When LaMoBO6 (space group P21/c) is calculated with r²SCAN, the C46 is 4.2 GPa. We ran r²SCAN on gadolinium orthovanadate (space group P4/nbm) and found that its Pugh's ductility index (B/G) is 2.36, its speed of longitudinal sound waves is 6.10 km/s, its S-wave velocity V_S is 3.18 km/s, its Debye sound velocity v_D is 3.56 km/s, its Debye temperature T_D is 461 K and its theoretical minimum κ_L is 1.3 W/(m K). When Ag2NbVS4 (space group P-6m2) is calculated with r²SCAN, the modulus of rigidity (G) is 33.5 GPa, the modulus of elasticity is 88.7 GPa, the Poisson's ratio σ is 0.32, the crystallographic density D_x is 5.49 g/cm^3, the bulk modulus is 77.1 GPa and the universal elastic anisotropy (A_U) is 5.6. When Hg4OF6 (space group P63mc) is calculated with r²SCAN, the in-plane (ab) hole effective mass is 5.5 mₑ and the hole effective mass along [001] is 3.6 mₑ. We ran r²SCAN on Na2Bi(AsO4)(CO3) (space group P21/m) and found that its mean Bader effective charge Q_B of Na is 0.91 e, its mean Bader effective charge Q_B of Bi is 2.00 e, its mean Bader effective charge Q_B of C is 2.34 e, its mean Bader effective charge Q_B of As is 2.79 e and its mean Bader effective charge Q_B of O is -1.28 e. When Ba5(BO3)3F (space group Pnma) is calculated with r²SCAN shifted to the HSE06 gap, the photon energy at which the direct absorption coefficient reaches 1 μm⁻¹ is 6.31 eV, the theoretical absorption onset energy minus bandgap is 0.63 eV, the photon energy at which the direct absorption coefficient reaches 10 μm⁻¹ is 7.03 eV, the linear absorption coefficient (direct transitions, 589 nm) is 0.00 per μm and the limiting efficiency of a 0.5-micrometre-thick solar cell based on the direct absorption spectrum is 0.0 %. We ran r²SCAN on Co5Zn3 (space group Cmmm) and found that its μ_0M_s is 1.05 T and its DOS spin polarization at E_F is -39 %. We ran r²SCAN on RaSi(PO4)2 (space group C2/m) and found that its energy spacing of the two uppermost valence bands is 0.26 eV. We ran r²SCAN on Y2NiPdC (space group P4/mmm) and found that its width of the hyperbolic region is 0.00 eV and its interband ε_2 averaged over 800–2500 nm is 20. We ran r²SCAN on AgAsS2 (space group R-3) and found that its modulus of rigidity (G) is 13.6 GPa, its modulus of elasticity is 35.8 GPa, its Poisson's ratio σ is 0.32, its crystallographic density D_x is 4.64 g/cm^3, its bulk modulus is 27.8 GPa and its universal elastic anisotropy (A_U) is 1.5. Experimentally, it has a density of 4.7 g/cm³ (trechmannite). We ran r²SCAN on Sr4Zn (space group I4/m) and found that its C16 is 5.0 GPa. When Sr2Pt2Sn (space group C2/c) is calculated with r²SCAN, the D(E_F) is 0.52 per eV per atom. When Sr2Ir5B4 (space group Fmmm) is calculated with r²SCAN, the interband ε_2 averaged over 800–2500 nm is 16. When copper ditelluride (space group P-3m1) is calculated with r²SCAN+rVV10, the D(E_F) is 0.50 per eV per atom. We ran r²SCAN on V8Cr2Mn (space group C2/m) and found that its cell volume per atom is 12.7 Å³ per atom. We ran r²SCAN on FeNi14Pd (space group Amm2) and found that its net magnetization is 0.85 μB/atom. When MgRuIr2Ga4 (space group R-3m) is calculated with r²SCAN, the modulus of rigidity (G) is 56.2 GPa, the modulus of elasticity is 152 GPa, the Poisson's ratio σ is 0.36, the crystallographic density D_x is 11.5 g/cm^3, the bulk modulus is 178 GPa and the universal elastic anisotropy (A_U) is 1.2. When Ba2GaTaO6 (space group R-3m) is calculated with HSE, the theoretical E_gap is 5.33 eV. When Nb3PtN (space group Cmcm) is calculated with r²SCAN, the worst-axis ρ_0λ is 20.2 ×10⁻¹⁶ Ω m². We ran r²SCAN+rVV10 on C7H9LiO9S (space group P-1) and found that its theoretical smallest direct band-gap energy E_g,dir is 2.44 eV. When HfZrNbPd (space group P4mm) is calculated with r²SCAN, the electron occupation of the 5d subshell per hafnium atom is 2.9, the band center ε_5d − E_F of occupied Hf states is -1.95 eV, the electron occupation of the 4d subshell per zirconium atom is 3.0, the band center ε_4d − E_F of occupied Zr states is -1.80 eV, the electron occupation of the 4d subshell per niobium atom is 4.4 and the band center ε_4d − E_F of occupied Nb states is -1.45 eV. We ran r²SCAN+U+rVV10 on Cs2CuMnI6 (space group I4/mmm) and found that its formation energy per atom is -1.00 eV/atom. When Ca2RhH5 (space group I4mm) is calculated with HSE, the theoretical smallest direct band-gap energy E_g,dir is 1.45 eV and the theoretical band gap including spin-orbit coupling is 1.45 eV. We ran r²SCAN on TaCu4Zn5 (space group P4/mmm) and found that its optical absorption per unit volume of a small spherical particle in water between 400 and 700 nm is 22 μm²/μm³ and its optical absorption per unit volume of a small spherical particle in water between 700 and 1350 nm is 2.5 μm²/μm³.